β-LiAsSe2 by r2SCAN => theoretical density 4.38 g/cm3, energy relative to competing phases -17 meV per atom, cohesion energy 3.02 eV per atom
TiMoN2 in No. 194 by r2SCAN => theoretical density 7.33 g/cm3, energy relative to competing phases 202 meV per atom, cohesion energy 6.01 eV per atom, electronic density of states at the Fermi level N(EF) 0.69 per eV per atom
Rb2KAlP2 in No. 72 by r2SCAN+rVV10 => theoretical density 2.79 g/cm3, energy relative to competing phases -13 meV per atom, cohesion energy 2.87 eV per atom
Sc2GeN in No. 194 by r2SCAN => theoretical density 4.78 g/cm3, energy relative to competing phases 100 meV per atom, cohesion energy 5.62 eV per atom, electronic density of states at the Fermi level N(EF) 0.27 per eV per atom